Computed values

monoclinic Zr₅HfN₆ (space group C2/m) | PBE | volume per atom: 12.1 Å³/atom
orthorhombic Au₂AgLi (space group F222) | MACE-MPA-0 (machine-learned potential) | volume per atom: 17.1 Å³/atom
cubic ordered KTa₀.₅Nb₀.₅O₃ (space group Fm3̄m) | PET-MAD-S 1.6 (machine-learned potential) | volume per atom: 12.8 Å³/atom
orthorhombic AlHf₃N (space group Cmcm) | r2SCAN | volume per atom: 16.5 Å³/atom